When a BaPdCuSb2(100) slab (P4/nmm) (slab thickness = 9.3 Å) is calculated with DFT (LDA), the electron work function is 4.02 eV. When a neutral Al vacancy (V_Al) (site 2 of 6) in Ru3NiAl6 (Amm2) (cell size N_atoms = 30) is calculated with DFT-PBEsol (remark: doubtful: the average over energy may be far from the value at the Fermi level itself, and can even change the other way), the near-Fermi-level density of states (DOS, window half-width ≈ 0.4 eV) is 0.388 states/eV per atom.